thermal ALD of W on W(110) from W(CO)6, then O2, then CH3OH, doses: 10 Pa for 2 s then 100 Pa for 10 s then 100 Pa for 10 s, with 5 s purges
functional: a mean-field microkinetic model on RPBE//rev-vdW-DF2 (worse than guessing on published processes)
remark: this model missed its lab check; the model has no sink for the precursor's carbon, so any that stays limits growth; saturation is unsure, as dense layers rebuild the surface; no growth of W, with solid W17O47 favoured; that may be false, as this functional puts deposition too far uphill
net W deposition per ALD cycle at 100 °C: 0.00 atoms/nm²
net W deposition per ALD cycle at 200 °C: 0.00 atoms/nm²

cubic RuSi (Pm-3m, no. 221), tungsten diffusing by the vacancy mechanism, substitutional on the Ru site, paired with V_Ru
functional: PBEsol on r2SCAN geometries
remark: the same calculation in r2SCAN missed its lab check; may not be converged with the cell's size
activation energy for diffusion with a frozen-in vacancy concentration: 3.75 eV

cubic Mo (Im-3m, no. 229), Cu_Mo-B_i pair, 108-site supercell, pair distance 1.87 Å, no shared host neighbors, B coordinated to 5 Mo
functional: DFT-r2SCAN
change in total relaxation volume on association of the two defects: -2.3 Å^3
maximum host-atom displacement: 0.33 Å
Cu Bader charge: -0.40 e
shortest Cu-Mo interatomic distance: 2.57 Å
off-center displacement of Cu: 0.47 Å
B Bader charge: -0.86 e

4H-SiC (P63mc, no. 186), F_i–Sc_Si center, 4H polytype, charge +1, spin 1/2, on the quasi-cubic site of Si, about Cs symmetry, nucleus: Si with 4 C at 1.87 to 1.89 Å, 1.87 Å from the atom with the most spin, mean of 2 alike
functional: r2SCAN on HSE06 geometries
remark: the isotropic part lacks core polarization
isotropic hyperfine constant a(²⁹Si): 23.7 MHz
b(²⁹Si) (A∥ = a + 2b): -0.54 MHz

the third transition state in the aqueous cleavage of the Si-H bond of Si(OSiH3)2(SiH3)-H (a cluster model of silicon's native oxide) by OH⁻ with N(CH3)4⁺, 3 further explicit waters, etchant at 1 mol/L, its parts already together, associative path; at this point: H transfer
functional: B3LYP-D4/C-PCM
Si-H bond distance (bond to the leaving group): 3.420 Å
modulus of the imaginary frequency ω_i: 775 cm-1

the aqueous cleavage of the Si-O bond of Si(OH)F2-OSiH3 (a cluster model of SiO2) by OH⁻, 1 further explicit water, etchant at 1 mol/L, associative path
functional: LC-ωPBE-D3(BJ)/SMD//B3LYP-D4
remark: this method missed its lab check; with so few waters the separated reactants lie too high, so the etchant seems too reactive
reactant-complex free energy at 25 °C, referenced to the free reactants: -61.1 kJ/mol
first transition-state Gibbs energy referenced to infinitely separated reactants (silicon–oxygen bond formation and 2 hydrogen transfers, 25 °C): -1.6 kJ/mol
G(adduct intermediate) − G(separated reactants) at 25 °C: -84.9 kJ/mol
Gibbs free energy of TS2 (Si–O bond cleavage with H transfer) relative to the separated reactants at 25 °C: -16.4 kJ/mol
G(product complex) − G(separated reactants) at 25 °C: -73.3 kJ/mol

hexagonal WC (P-6m2, no. 187), Rh_i migration
functional: RPBE on r2SCAN geometries
remark: not checked against measurements
activation energy for migration within the (001) plane: 1.11 eV
upper bound on the barrier to 3D long-range migration, E_m: 3.65 eV
highest saddle-point energy along the Rh diffusion path relative to bulk Rh: 11.40 eV

4-atom niobium nucleus on the clean TiC(100) surface, most stable three-dimensional or standing geometry
functional: r2SCAN+rVV10
remark: the heaped form may be barely stable, or a saddle
shortest Nb-Nb distance in the cluster: 2.37 Å
d_min to surface C: 2.06 Å
Q_Bader of the cluster: 1.82 e
net Hirshfeld spin moment of the cluster: 0.9 Bohr magnetons
metal–support adhesion energy of the whole cluster, with the free cluster held in its adsorbed shape (positive if bound): 8.55 eV

monoclinic InGaZnO4 (P2/m, no. 10), Mg_Zn–Li_Zn center, Ga and Zn ordered in rows, charge +1, spin 1, about Cs symmetry, nucleus: Zn with 4 O at 1.96 to 2.04 Å, 2.04 Å from the atom with the most spin, mean of 2 alike
functional: r2SCAN on HSE06 geometries
⁶⁷Zn quadrupolar coupling constant C_Q: 13.2 MHz
Voronoi spin population of the atom: 0.003 electrons

amorphous In-Ga oxide (In:Ga = 1:2), O atom (bonded to 1 In and 2 Ga; to 2 In and 2 Ga without the defect; 3.79 Å from the defect) at an O vacancy holding one H (charge -1; as H on metal; the missing O was bonded to 3 Ga; nearest metals Ga at 2.0 Å, Ga at 2.0 Å, Ga at 2.6 Å, In at 3.2 Å and Ga at 3.3 Å)
functional: LAK on r2SCAN geometries
remark: such values missed their lab check; a learned potential made the glass; metals trap two of the electrons, and in HSE06 such forms are almost never as stable as charge +1
¹⁷O quadrupolar coupling constant C_Q: 4.47 MHz

H interstitial in an amorphous In-Hf mixed oxide (In:Hf = 5:1 by moles of metal), H bound to a pair of In atoms at distances of 1.82 and 2.25 Å, q = -1, no O closer to H than the one at 2.33 Å
functional: DFT-r2SCAN
remark: a learned potential made the glass; this method's wavenumbers just missed their lab check
maximum harmonic vibrational wavenumber of H: 1500 cm-1
net Bader charge of H: -0.46 e

Pca2₁ HfO2 with 6.25% In on cation sites, compensated by vacancies on 1.56% of O sites, coherent with the (001) plane of the polar phase at -2% biaxial strain, in its own most stable orientation, one SQS supercell (Hf30In2O63)
functional: DFT-PBEsol
remark: not checked against measurements
shortest lattice parameter of the pseudocubic cell: 4.927 Å
intermediate pseudocubic lattice constant: 5.126 Å
largest pseudocubic lattice parameter: 5.253 Å

substrate-free film of 2 cation layers cut parallel to (001) from crystalline SnO2 of the α-PbO2 structure type (Pbcn), pristine surface, indexed using lattice parameters 4.7, 5.7 and 5.2 Å
functional: one-shot HSE06 on r2SCAN+rVV10 orbitals and geometries
remark: not checked against measurements; the film left that phase as it relaxed, and what it became depends on the search
surface excess energy per unit area relative to the parent crystal, averaged over both sides: 1.448 J/m²
relative energy with respect to the bulk rutile phase (P42/mnm): 1283.2 meV per cation

β-Si3N4(0001) with surface densities of 6.0 nm⁻² for OH and 6.0 nm⁻² for NH, band of the Si-O stretch of OH bonded to Si (2 modes per cell) at the reacting site before the step O-H* + SiMe3(NMe2) → O-SiMe3* + HNMe2, supercell cross-section 1.5 nm²
functional: DFT-PBEsol
avg. bond length (stretching bonds): 1.638 Å

amorphous mixed oxide of indium, gallium and zinc in the atomic proportions 1:3:2, Zn atom (bonded to 4 O; 3.90 Å from the defect) at an O vacancy with one H 3.9 Å away (charge -1; as H on metal; the missing O was bonded to 1 Ga and 3 Zn; the metals nearest to the vacant site are Ga at 1.6 Å, Zn at 1.6 Å, Ga at 2.0 Å, Ga at 3.2 Å and Ga at 3.3 Å)
functional: DFT-r2SCAN
remark: such values missed their lab check; a learned potential made the glass; it may ionize in a larger cell; metals trap two of the electrons, and in HSE06 such forms are almost never as stable as charge +1
⁶⁷Zn quadrupolar coupling constant C_Q: 24.4 MHz
η (EFG): 0.20

alpha-GaN, Ge_Ga–Be_Ga center, charge 0, atom: Be with 4 N at 1.79 to 1.93 Å, part of the defect
functional: HSE06 ΔSCF on r2SCAN geometries
remark: such values missed their lab check, which had only other elements
Be 1s core-level binding energy shift relative to substitutional Be on the Ga site in charge state -1: 0.54 eV

threefold-coordinated Si atom with one dangling bond and three Si neighbours, near the interface between HfSiO4 and Si(001), 0.5 Å into the Si from interface 2, the lower (001) face of Si against HfSiO4, total charge 0, reaction: Si-H + H′2 → Si-H′ + HH′
functional: r2SCAN+rVV10
remark: one path at one site in one model; the same calculation in HSE06 missed its lab check
initial state (IS) energy with the noninteracting neutral passivated defect and H2 gas molecule as the reference: 0.06 eV
transition-state energy relative to the isolated neutral passivated site and gas-phase H2: 2.49 eV
final-state energy relative to the isolated neutral passivated site and gas-phase H2: 0.05 eV

bixbyite In2O3 (Ia-3), Ti on In's site next to a vacancy of O, on the In site with 6 O neighbours at a mean 2.19 Å, net spin 1 μB at charge +2 and 0 μB at charge +1, in a metastable form at charge +1
functional: DD-r2SCAN
remark: a lower state was found; one charge is never the lowest (negative U); the pair isn't bound at some charges; from an extrapolated curve; such barriers missed their lab check, and real ones can be far lower
classical thermal barrier for electron capture from the 1D configuration-coordinate model, starting charge state +2: 0.00 eV
Marcus electron-capture barrier, q = +2: 0.01 eV

amorphous HfO2 film on amorphous In3GaZn2O8, Zn atom (bonded to 5 O at 1.89 to 2.25 Å; 3.0 Å from the defect's centre; 1.1 Å into the amorphous In3GaZn2O8 from the interface) at an O vacancy with added NH (charge +6; 0.7 Å into the amorphous In3GaZn2O8 from the interface) in a stack
functional: r2SCAN ΔSCF on HSE06 geometries
remark: atoms' shifts narrowly missed their lab check; one small model of the interface; includes a wider rearrangement of the stack; atoms move off their sites; the passivant doesn't stay bonded at the defect; a lower structure may be missing
change in the same atom's Zn 2p binding energy on introducing the defect: 1.57 eV

orthorhombic HfO2 (Pca21, no. 29), Ti_Hf–C_O center, charge -1, spin 1/2, on the O site with 3 Hf at a mean 2.10 Å, about C1 symmetry, nucleus: O with 2 Hf at 2.02 to 2.12 Å and 1 Ti at 2.10 Å, 2.66 Å from the atom with the most spin
functional: DFT-HSE06
remark: this charge is never the stable one; the electron may be partly the host's own
smallest-magnitude principal value of the ¹⁷O hyperfine tensor: -4.27 MHz
principal component of A(¹⁷O) with the second-largest magnitude: -4.44 MHz
¹⁷O HFC principal value A_ii (greatest in magnitude): -22.2 MHz
core-polarization contribution to the ¹⁷O isotropic hyperfine coupling constant: 4.61 MHz

amorphous mixed oxide of indium, gallium and zinc in the atomic proportions 3:2:1, O atom (bonded to 4 In; 3.26 Å from the defect) at an O vacancy with one H 2.4 Å away (charge -1; as H on metal; the missing O was bonded to 1 In, 1 Ga and 2 Zn; the metals nearest to the vacant site are In at 1.7 Å, In at 1.9 Å, Ga at 2.5 Å, In at 2.5 Å and In at 3.4 Å)
functional: LAK on r2SCAN geometries
remark: such values missed their lab check; a learned potential made the glass; it may ionize in a larger cell; metals trap two of the electrons, and in HSE06 such forms are almost never as stable as charge +1
¹⁷O quadrupolar coupling constant C_Q: -1.70 MHz

reaction WOF4* + Si* → WOF3* + SiF* on Si-terminated tetragonal WSi2(112) precovered with 12.9 O per nm², cell cross-section 1.24 nm^2
functional: rev-vdW-DF2
remark: this method missed its lab check on clean surfaces' barriers; the surface itself rearranges; it may split as it lands; the layer rearranges into a higher form than its reference, and a lower one may exist; the barrier may be too high, as the path starts above the reactants' lowest state; may include a further rebuilding of the surface
reaction barrier referenced to the separately adsorbed reactants: 2.65 eV

2H-MoS2:Se (P63/mmc, [Se] = 7.7×10²⁰ cm⁻³, 2.08% of S sites), non-SOC calculation, bulk layered phase, ordered array of charge-neutral dopants, undoped lattice constants from r2SCAN+rVV10
functional: HSE06 on r2SCAN+rVV10 geometries
remark: this method missed its lab check
computed doping-induced band gap change between the host-like band edges: -0.012 eV

gaseous Cr(CO)5(PH3), name: pentacarbonyl(phosphine)chromium
functional: binary-encounter-Bethe (BEB) theory on G0W0 levels//ωB97X-D3(BJ)
remark: not checked against measurements
total electron-impact ionization cross section at 8 eV: 0.0533 Å²
total electron-impact ionization cross section at 10 eV: 0.718 Å²
total electron-impact ionization cross section at 12 eV: 1.39 Å²
total electron-impact ionization cross section at 15 eV: 2.70 Å²
total electron-impact ionization cross section at 20 eV: 7.19 Å²
total electron-impact ionization cross section at 30 eV: 14.7 Å²